First-principles data

According to DFT-LDA, Pt4Pd3Al [I4/mmm, #139] has a DOS within ~0.2 eV of EF of 1.116 states/eV per atom. At the optB88-vdW level, ordered Zr0.5Ti0.5Se2 [P2/m, #10] (under biaxial strain of +3% in the (100) plane, other dimensions fixed) (remark: doubtful: the average over energy may be far from the value at the Fermi level itself, and can even change the other way) shows a DOS within ~0.2 eV of EF of 0.221 states/eV per atom. According to r2SCAN meta-GGA, ScMo5 [C2/m, #12] (under an applied pressure of 3 GPa) has a DOS within ~0.2 eV of EF of 0.644 states/eV per atom. At the MS-PBEl level, CuNi2Al3 [P4/mmm, #123] shows a DOS within ~0.2 eV of EF of 0.314 states/eV per atom. At the DFT-LDA level, RuAl2 [Fm-3m, #225] shows a DOS within ~0.2 eV of EF of 0.405 states/eV per atom and a ⟨vF⟩ of 7.698 10⁵ m/s. At the LAK level, Pd2Sn3 [P-3m1, #164] (constrained to the Pd2Ga3 lattice) shows a DOS within ~0.2 eV of EF of 0.353 states/eV per atom. According to r2SCAN meta-GGA, NbIrLi [P-62m, #189] (remark: doubtful) has a DOS within ~0.2 eV of EF of 0.743 states/eV per atom. At the SG4 level, NbSe4 [P4/mcc, #124] shows a DOS within ~0.2 eV of EF of 0.265 states/eV per atom. According to WC, δ-Pd2Al3 (ε_biax = +2% in the (11-20) plane) has a DOS within ~0.2 eV of EF of 0.241 states/eV per atom. At the GAM level, YPt4In [F-43m, #216] shows a DOS within ~0.2 eV of EF of 0.606 states/eV per atom. According to DFT (PBEsol), InBPAs [Pmm2] has a DOS within ~0.2 eV of EF of 0.099 states/eV per atom, a GH of 42.64 GPa, a modulus of elasticity (Hill average) of 110.5 GPa, an isotropic Poisson ratio (VRH) of 0.295, an empirical Vickers hardness estimate of 6.439 GPa and a vL (polycrystal) of 5.345 km/s. At the vdW-DF2 level, Ga3B2Bi5 [I-4m2, #119] shows a DOS within ~0.2 eV of EF of 0.225 states/eV per atom. At the DFT-LDA level, ZrVCu [Imma, #74] (constrained to the ZrVIr lattice) shows a DOS within ~0.2 eV of EF of 1.669 states/eV per atom and a maximum local spin moment of 0.001 μ_B. According to DFT (PBEsol), ordered Cd0.75Mg0.25O [Pmmm, #47] has a DOS within ~0.2 eV of EF of 0.083 states/eV per atom. At the DFT (PBEsol) level, CaPbScIn [F-43m] shows a DOS within ~0.2 eV of EF of 0.744 states/eV per atom and a ⟨vF⟩ of 4.825 10⁵ m/s. At the HSE06 hybrid DFT level, Pd8TeS [P-4] (-0.8% biaxial strain in the (001) plane) shows a DOS within ~0.2 eV of EF of 0.337 states/eV per atom, a ΔE vs. the undeformed cell of 0.933 meV atom⁻¹ and an average in-plane stress (tensile positive) of -1.190 GPa. At the DFT (PBEsol) level, V3Mn2Fe [P4/mmm, #123] shows a DOS within ~0.2 eV of EF of 0.817 states/eV per atom, a degree of spin polarisation around EF of 35.95 %, a GH of 110.3 GPa, a modulus of elasticity (Hill average) of 289.7 GPa, a C11 of 447.1 GPa and a C12 of 166.5 GPa. According to HSE06 hybrid DFT, Ti4CN [I-4m2, #119] has a DOS within ~0.2 eV of EF of 0.353 states/eV per atom. At the rev-vdW-DF2 level, MgPb3SnSe5 [R3m, #160] (constrained to the MgPb3SnS5 lattice) shows a DOS within ~0.2 eV of EF of 0.027 states/eV per atom. At the rev-vdW-DF2 level, Y4ZnAl3 [P4/mmm, #123] shows a DOS within ~0.2 eV of EF of 0.502 states/eV per atom. At the r2SCAN+rVV10 level, TaPt2S3Se3 [P3m1, #156] (under uniaxial strain of -2.4% in the [1-100] direction) shows a DOS within ~0.2 eV of EF of 0.229 states/eV per atom. According to DFT (PBEsol), YPd2In [P63/mmc] (at 9 GPa) has a DOS within ~0.2 eV of EF of 0.554 states/eV per atom. According to r2SCAN+rVV10+SOC, SnReS4 [Cm, #8] has a DOS within ~0.2 eV of EF of 0.162 states/eV per atom. At the MN12-SX level, Ag5Si [P-62m, #189] shows a DOS within ~0.2 eV of EF of 0.292 states/eV per atom. According to LAK, TiNbRh4Al2 [Pmm2, #25] (remark: doubtful: the average over energy may be far from the value at the Fermi level itself, and can even change the other way) has a DOS within ~0.2 eV of EF of 0.625 states/eV per atom. At the r2SCAN meta-GGA level, NiAl [Imma] (remark: doubtful: it relaxed to a cell whose proportions differ from the given one's by over 8%) shows a DOS within ~0.2 eV of EF of 0.229 states/eV per atom, a ⟨vF⟩ of 7.119 10⁵ m/s, a free-carrier plasma energy averaged over all directions of 5.444 eV and a direction-averaged ρλ of 13.06 10⁻¹⁶ Ω m². According to r2SCAN meta-GGA, Ni2B [I4/mcm] (+2.4% uniaxial strain along [001], other dimensions held) has a DOS within ~0.2 eV of EF of 0.572 states/eV per atom, a ΔE vs. the undeformed cell of 5.798 meV atom⁻¹ and a σ_uniaxial (tensile > 0) of 8.846 GPa. According to DFT (PBEsol), SrPd [R-3m] (on the lattice of SrCu) has a DOS within ~0.2 eV of EF of 0.693 states/eV per atom and a ⟨vF⟩ of 2.691 10⁵ m/s. At the MS1 level, Y2Fe4Si3Ge [Amm2, #38] (ε_biax = -2.4% in the (001) plane) shows a DOS within ~0.2 eV of EF of 0.967 states/eV per atom. At the DFT (PBEsol) level, Hf2RhCu [P4/mmm] shows a DOS within ~0.2 eV of EF of 0.972 states/eV per atom and a ⟨vF⟩ of 3.573 10⁵ m/s. According to WC, TiMoSi2 [Pmm2, #25] has a DOS within ~0.2 eV of EF of 0.457 states/eV per atom and a ⟨vF⟩ of 5.230 10⁵ m/s. According to DFT (PBEsol), PtAu4 [I4/m, #87] (ε_biax = -0.75% in the (100) plane) has a DOS within ~0.2 eV of EF of 0.326 states/eV per atom, a ΔE vs. the undeformed cell of 0.764 meV atom⁻¹ and an average in-plane stress (tensile positive) of -1.029 GPa.